Calculated properties

Cu substituting for Zn (3-fold site) in MgZn2WO6 (R3) (1 in 8) was studied in vdW-DF2, where its net spin magnetization integrated over the cell equals 1 Bohr magnetons and its largest atomic spin magnetic moment equals 0.589 Bohr magnetons.

Within r²SCAN, Ti substituting for Sc (site 2 of 3) in B-type Sc2O3 (C2/m) (1 in 18) is found to have a net spin magnetization integrated over the cell of 1 Bohr magnetons and a largest atomic spin magnetic moment of 0.677 Bohr magnetons.

Substitutional beryllium on the silicon site in gupeiite (Fe3Si) (1 in 8) was studied in r²SCAN (remark: doubtful), where its net spin magnetization integrated over the cell equals 53.08 Bohr magnetons.

Within r2SCAN+D3(BJ), substitutional hydrogen on the oxygen site in Li2O (Fm-3m, No. 225) (1 in 16) is found to have a net spin magnetization integrated over the cell of 1 Bohr magnetons and a largest atomic spin magnetic moment of 0.028 Bohr magnetons.

Within PBEsol+U, substitutional bismuth on the sulfur site (site 3 of 3) in Y3MnAlS7 (P63, No. 173) (1 in 14) (remark: not the ground state) is found to have a net spin magnetization integrated over the cell of 9 Bohr magnetons and a largest atomic spin magnetic moment of 4.427 Bohr magnetons.

Within BEEF-vdW, neutral interstitial hydrogen in CaCoOS (Cmc21, No. 36) (32-atom cell) is found to have a net spin magnetization integrated over the cell of 0.917 Bohr magnetons and a largest atomic spin magnetic moment of 2.156 Bohr magnetons.

Within r2SCAN+D3(BJ)-ATM, substitutional magnesium on the silicon site (site 4 of 5) in 15R-SiC (1 in 35) is found to have a net spin magnetization integrated over the cell of 2 Bohr magnetons and a largest atomic spin magnetic moment of 0.340 Bohr magnetons.

Substitutional chlorine on the sulfur site (next to 2 Hf and 1 Zr) in a sheet of HfZrTiS6 (5.56% Cl) was studied in HSE06, where its net spin magnetization integrated over the cell equals 1 Bohr magnetons.